Formula  Symmetry  Functional  Energy of formation [eV/atom]
CsCoPdF6  Imma  r²SCAN+U  -2.2
Ni6TaZr  P-6m2, #187  r2SCAN meta-GGA  -0.4
Fe7Si6Zr4  Im-3m, #229  r2SCAN meta-GGA  -0.5
Zr4VNi4P4  I4/m  r2SCAN meta-GGA  -1.1
Sc2YZn2  Cmcm, #63  r2SCAN meta-GGA  -0.3
HgK2O10Si4  P-1, #2  r2SCAN meta-GGA  -2.6
Er2Si4Ti3  P4_12_12, #92  r2SCAN meta-GGA  -0.9
CoN3Sr  Cmcm, #63  r2SCAN meta-GGA  -0.4